Calculations on Y6ScS8 (Fm-3m, #225) with DFT (r2SCAN) yield a nearest-neighbour bond length d(Sc–S) of 2.66 angstrom and a nearest-neighbour bond length d(Y–S) of 2.74 angstrom.
With DFT (r2SCAN), we obtain for Ba2AuZn5 (Cmcm, #63) a computed electronic band gap E_g with SOC included of 0.00 eV.
Calculations on HfNi9Sn2 (P4/mmm, #123) with DFT (r2SCAN) yield a V_zz(Hf) of 4.93 ×10²¹ V/m², an EFG asymmetry (Hf) of 0.00, an absolute value of eQV_zz/h at the hafnium nucleus of 402 MHz, a highest Hf NQR frequency of 86.1 MHz, a V_zz(Sn) of 0.63 ×10²¹ V/m² and an EFG asymmetry (Sn) of 0.00.
Calculations on Na2AgMnCl5 (Cmc21) with r2SCAN+U yield a mean combined spin moment of each Mn atom and the polarization it induces of 5 Bohr magnetons.